Simulation summary

## LiTi2O4 (Imm2), (010) surface, 8.0 Å film
MACE-MPA-0 (machine-learned potential) results
surface energy σ: 0.52 J/m2

## NaLi3C2O6 (C2/m)
r²SCAN results
remark: doubtful: it includes the strain energy of another functional's geometry
heat of formation: -1.89 eV per atom

## lacunar spinel GaMo4S8 (F-43m)
HSE03 results
maximum local spin moment: 0.173 Bohr magnetons

## RbFeS2 (C2/c), (001) surface, 4.8 Å film
GGA-PBEsol results
electron affinity χ: 4.38 eV

## ordered BiSbS1.5Te1.5, Br replacing S (next to 3 Sb) in a sheet, on 1 of 6 sublattice sites
GGA-PBEsol results
unit-cell parameter a: 4.222 angstrom
b: 7.101 angstrom
separation of the outermost nuclei along the surface normal: 7.320 angstrom
average nearest-neighbor distance at the 3-coordinate dopant site: 3.025 angstrom
change in the in-plane area per atom: 2.717 %

## corundum-type Ga2O3(0001) slab, t_film = 9.0 Å
PBE+D3(BJ) results
VBM depth below vacuum: 7.00 eV

## ordered NaTa0.5Nb0.5O3 (R3)
MACE-MPA-0 (machine-learned potential) results
polycrystalline shear modulus in the Voigt-Reuss-Hill approximation: 57.57 GPa
Hill-averaged Young's modulus: 147.2 GPa
second-order elastic constant C11: 208.3 GPa
second-order elastic constant C12: 68.73 GPa
second-order elastic constant C13: 64.07 GPa
second-order elastic constant C33: 186.6 GPa

## ordered Hf0.5Zr0.5SSe (P3m1), As replacing S (next to 3 Zr), on 1 of 8 sublattice sites
LDA results
remark: doubtful
cell spin magnetic moment: 0.312 Bohr magnetons
maximum local spin moment: 0.057 Bohr magnetons

## ordered HfTa0.5Nb0.5V4 (R3m)
GGA-PBEsol results
calculated VBM–CBM gap: 0.00 eV

## ordered W0.5Mo0.5S2 (Pm)
HSE06@PBE results
calculated minimum vertical band gap: 2.090 eV
lab value: W0.5Mo0.5S2 (alloy, P63/mmc): smallest direct gap 1.86 eV (300 K, A exciton transition energy, exciton binding not added)

## Ti (Fm-3m), (001) surface, 8.2 Å film
PW91 results
DOS within ~0.2 eV of EF: 1.708 states/eV per atom

## PtPdCo2 (Pmmm), (110) surface, 6.5 Å film
r2SCAN+rVV10 results
DOS within ~0.2 eV of EF: 0.898 states/eV per atom
spin polarization ratio near the Fermi energy: -69.49 %
maximum local spin moment: 2.228 Bohr magnetons